DFT results

When an O atom (of a hydroxyl; neighbours Ga at 1.95 Å (which has 4 O), Zn at 2.19 Å (4 O), In at 2.39 Å (6 O); H at 0.972 Å; 0.97 Å from the defect) at interstitial H (charge -1; as a hydroxyl; nearest metals In at 2.5 Å, Ga at 2.5 Å, Ga at 2.6 Å, Zn at 2.6 Å and In at 3.1 Å) in amorphous InGaZnO₄ with a low mass density of 5.53 g cm⁻³ is calculated with r2SCAN (remark: not checked against measurements; a learned potential made the glass; metals trap two of the electrons, and in HSE06 such forms are almost never as stable as charge +1; includes a lasting rearrangement of the glass; without the cell's charged background, about 0.2 eV higher per unit of positive charge; with the core hole its sign may differ), the initial-state oxygen 1s core-electron binding energy minus its mean value in the film without defects is 1.27 eV and the defect-induced initial-state shift in the O 1s binding energy of the same atom is 0.93 eV.